Simulation summary

formula & space group & case & method & density-of-states mass of the holes in HSE06 [mₑ] \\
\hline
Sc2TeSe2 & Fddd, orthorhombic & carriers: holes & HSE06 with spin-orbit coupling where it matters, at 300 K & 0.32 \\
Ag3Ge5P6 & I-43m & - & HSE06 with spin-orbit coupling where it matters, at 300 K & 5.34 \\
α-germanium telluride & R3m, rhombohedral & - & HSE06 with spin-orbit coupling where it matters, at 300 K & 0.83 \\
HgCd3Te4 & P-43m, cubic & - & HSE06 with spin-orbit coupling where it matters, at 300 K & 0.74 \\
Te17Se12 & P1, triclinic & - & HSE06 with spin-orbit coupling where it matters, at 300 K & 1.18 \\
copper aluminum ditelluride (CuAlTe2) & I-42d, tetragonal & - & HSE06 with spin-orbit coupling where it matters, at 300 K & 0.52 \\
Ag2GeS3 & Cmc21, orthorhombic & - & HSE06 with spin-orbit coupling where it matters, at 300 K & 1.62 \\
SrBe3O4 & P-62c, hexagonal & - & HSE06 with spin-orbit coupling where it matters, at 300 K & 2.44 \\
Cd2ZnSe3 & Imm2, orthorhombic & - & HSE06 with spin-orbit coupling where it matters, at 300 K & 0.66 \\
Ag3PSe4 & Pmn21 & - & HSE06 with spin-orbit coupling where it matters, at 300 K & 2.53 \\
HfSe2S & P21/m, monoclinic & - & HSE06 with spin-orbit coupling where it matters, at 300 K & 2.90 \\
PtSnSe & P213 & - & HSE06 with spin-orbit coupling where it matters, at 300 K & 1.11 \\
In3AlP4 & I-42m, tetragonal & - & HSE06 with spin-orbit coupling where it matters, at 300 K & 0.75 \\
Ag2MgSnTe4 & I-42m, tetragonal & - & HSE06 with spin-orbit coupling where it matters, at 300 K & 0.41 \\
InAlSb2 & P-4m2, tetragonal & - & HSE06 with spin-orbit coupling where it matters, at 300 K & 0.23 \\
CdZn2Te3 & Cc, monoclinic & - & HSE06 with spin-orbit coupling where it matters, at 300 K & 0.68 \\
CuHg2AlTe4 & Pmn21 & - & HSE06 with spin-orbit coupling where it matters, at 300 K & 0.38 \\
HfTaN3 & Pnma, orthorhombic & - & HSE06 with spin-orbit coupling where it matters, at 300 K & 0.57 \\
PtSiSb & Pbca, orthorhombic & - & HSE06 with spin-orbit coupling where it matters, at 300 K & 0.75 \\
cubic boron phosphide & - & - & HSE06 with spin-orbit coupling where it matters, at 300 K & 0.91 \\
Cu2CdGeTe2S2 & C2, monoclinic & - & HSE06 with spin-orbit coupling where it matters, at 300 K & 0.47 \\
AgMg2InS4 & Cm, monoclinic & - & HSE06 with spin-orbit coupling where it matters, at 300 K & 2.78 \\
In5As3Se3 & Cm & carriers: holes & HSE06 with spin-orbit coupling where it matters, at 300 K & 0.48 \\
PtN2 & Pa-3 & - & HSE06 with spin-orbit coupling where it matters, at 300 K & 1.60 \\